Simulation summary

At the r2SCAN+rVV10 level, the (311) sulvanite-type copper vanadium telluride surface (remark: may be polar) shows a specific surface energy of 0.69 J m-2.
According to r2SCAN, the (105) Fe8Co3Pt surface [I4/mmm] has a specific surface energy of 2.68 J m-2.
According to r2SCAN, the (010) PrWN3 surface [Pna2_1] has a specific surface energy of 1.48 J m-2.
According to r2SCAN+rVV10, the (310) ordered Mg0.25Hg0.75Se surface [P-43m] (remark: perhaps lowered by a distortion) has a specific surface energy of 0.35 J m-2.
According to PBEsol, the (100) MgHfGa2 surface [P4/mmm] has a specific surface energy of 1.26 J m-2.
At the r2SCAN+rVV10 level, the (110) TlNbI3Br2Cl surface [P1] (remark: may be polar) shows a specific surface energy of 0.22 J m-2.
According to r2SCAN, the (100) K2BiIrO6 surface [Fm-3m] has a specific surface energy of 0.44 J m-2.
At the r2SCAN level, the (11-20) CaCu4Au surface [P-6m2] shows a specific surface energy of 1.23 J m-2.